{"compound": "•O=Hf2 center near the interface of a-HfO2 with single-layer WSe2", "system": "1.6 Å into the a-HfO2 from interface 1", "method": "TASK", "remark": "one site in one model; shallow levels aren't counted", "equilibrium defect charge for any Fermi-level position within the band gap of monolayer WSe2 [e]": -1}